Computed values

Within r2SCAN+SOC, Au7Ag2 (#162) is found to have an electronic DOS in a window of about ±0.4 eV centered on the Fermi energy of 0.273 states/eV per atom.
A chromium-on-niobium substitution (CrNb) in ordered Ta0.75Nb0.25W (#47) (substitution level 1/4) was studied in HSE06, where its electronic DOS in a window of about ±0.4 eV centered on the Fermi energy equals 0.605 states/eV per atom.
the B2O3-II(0 1 0) surface (slab thickness = 6.9 Å) was studied in PET-OMAD-S (machine-learned potential), where its surface energy equals 0.65 J m-2. Experiment gives B2O3 (phase not stated) a mean surface energy of 0.096 J/m² (solid).
Within LC-ωPBE, a cadmium-on-mercury substitution (CdHg) (next to 4 Te) in ordered HgSe0.5Te0.5 (#160) (substitution level 1/16) is found to have a theoretical max. energy gap near EF of 3.716 eV and a theoretical occupied-unoccupied gap of 3.716 eV.
FeCoNi (P4/mmm) was studied in MEAM (force field) (remark: without LO-TO splitting), where its ω_max(Γ) equals 286 1/cm.
ordered In0.8Ga0.2P0.2As0.8 (#8) was studied in HSE06, where its theoretical max. energy gap near EF equals 0.658 eV and its theoretical occupied-unoccupied gap equals 0.658 eV.
Within r2SCAN+D3(BJ), ordered Hf0.8Zr0.2S0.8Se1.2 (#8) is found to have a heat of formation of -1.69 eV per atom.
Within PBEsol, Mg2Pd3Pb (#12) is found to have a volume per atom of 16.8 Å³ per atom.
Zr2TiPtS8 (#10) was studied in rev-vdW-DF2, where its median optical excitation energy equals 2.472 eV.
Within r2SCAN, Al3GaSb4O16 (C2) is found to have a D_calc of 6.063 g/cc, an avg. NN distance rNN of 1.917 Å, a unit-cell edge length a of 9.008 Å, a lattice parameter b of 11.07 Å, a c of 6.649 Å and a conventional-cell β of 132.4 deg.
A neutral aluminum vacancy defect (VAl) (site 5 of 5) in La2AgAl7 (#115) (30-site supercell, all Δμ = 0 relative to the elemental phases) was studied in HSE06 (remark: doubtful: it includes the strain energy of another functional's geometry), where its ΔEf equals 0.85 eV.
Within PET-OMAD-S (machine-learned potential), ordered In0.6Ga0.4P (#119) is found to have a volume per atom of 23.2 Å³ per atom.